First-principles data

Al5 Ti3 (Pmmm, no. 47), substitutional Pb impurity at the Al site (site 1 of 4), on 1 of 20 sublattice sites by PBEsol → ΔE_sub 1.1 eV
calcium hexaboride (Pm-3m, no. 221), substitutional Hf impurity at the Ca site, on 1 of 8 sublattice sites by SCAN (remark: doubtful: it includes the strain energy of another functional's geometry) → ΔE_sub 3.3 eV
Al1 Ga1 O3 (R-3, no. 148), substitutional Pb impurity at the Ga site, on 1 of 8 sublattice sites by MACE-MPA-0 (machine-learned potential) → ΔE_sub 4.1 eV
Cd1 Mg1 O6 Zn4 (P3m1, no. 156), substitutional In impurity at the Zn site (site 4 of 4), on 1 of 12 sublattice sites by PBE → ΔE_sub 0.3 eV
barium hexafluorostannate (R-3, no. 148), substitutional Bi impurity at the Sn site, on 1 of 4 sublattice sites by PBEsol (remark: doubtful) → ΔE_sub 2.7 eV
Zn4TeSe3 (P-43m), S substituting for Te, 1 in 4 by PBE → ΔE_sub -0.8 eV
MgZrInC (P-6m2), B substituting for C, 1 in 8 by MACE-MPA-0 (machine-learned potential) → ΔE_sub 0.9 eV
Na2LiSbO4 (P-6m2), Zn substituting for Li, under -1% of biaxial strain in the (0001) plane (on the ordered crystal's own axes), 1 in 4 by SCAN (remark: doubtful: it includes the strain energy of another functional's geometry) → ΔE_sub -0.4 eV
ordered Sn₀.₁₂₅Ge₀.₂₅Si₀.₆₂₅ (P3m1, no. 156), substitutional Al impurity at the Ge site (next to 1 Ge and 3 Si), on 1 of 8 sublattice sites by PET-OMat-S (machine-learned potential) → ΔE_sub 0.2 eV
Bi1 Ge1 Sb1 Te4 (R3m, no. 160), substitutional P impurity at the Te site (next to 3 Bi), on 1 of 16 sublattice sites by r²SCAN+rVV10 → ΔE_sub 1.1 eV
C2 Nb1 Si1 (P3m1, no. 156), substitutional N impurity at the C site (next to 4 Si), on 1 of 16 sublattice sites by PBE → ΔE_sub -1.1 eV
GeSi3O8 (C2), Al substituting for Si (site 2 of 2), 1 in 6 by PBEsol (remark: doubtful) → ΔE_sub 2.6 eV